Formula, Symmetry, Case, Theory, Remark, Result
ZrP2, Pnma, "geometry optimized at the r²SCAN level, axis convention b < a < c", DFT (PBEsol), -, areal ballistic conductance for transport normal to the (001) plane 0.0880 ×10¹⁵ S/m²; areal ballistic conductance for transport normal to the (100) plane 0.170 ×10¹⁵ S/m²; areal ballistic conductance for transport normal to the (010) plane 0.132 ×10¹⁵ S/m²; areal ballistic conductance for transport normal to the (110) plane 0.145 ×10¹⁵ S/m²; areal ballistic conductance for transport normal to the (101) plane 0.151 ×10¹⁵ S/m²; areal ballistic conductance for transport normal to the (011) plane 0.130 ×10¹⁵ S/m²
non-crystalline InGaZnO4, -, "O atom (neighbours Ga at 1.87 Å (which has 4 O), Ga at 1.92 Å (4 O), In at 2.11 Å (5 O); 2.56 Å from the defect) at an O vacancy (charge +2; the missing O was bonded to 2 In and 2 Ga; nearest metals Ga at 2.2 Å, In at 2.3 Å, Ga at 2.3 Å, In at 2.7 Å and Zn at 3.0 Å)", HSE06 ΔSCF on r²SCAN geometries, "not checked against measurements; a learned potential made the glass; includes a lasting rearrangement of the glass; without the cell's charged background, about 0.2 eV higher per unit of positive charge", O 1s XPS binding energy shift vs. the mean over O atoms in the defect-free film 0.79 eV